formula	case	functional	remark	barrier to hop into a neighbouring Ni vacancy [eV]
beryllium in place of an nickel atom in amorphous Ni$_{60}$Nb$_{40}$	mean of the per-site values	r²SCAN	not checked against measurements; a learned potential made the glass; only 2 sites gave a value; sites were chosen for an easy hop of the host's atom	0.17